formula  symmetry  theory  ΔE (vs. P$\bar{4}$2m phase) [meV atom⁻¹]
ZnAl2Te4  I-4  DFT (r2SCAN)  -8.63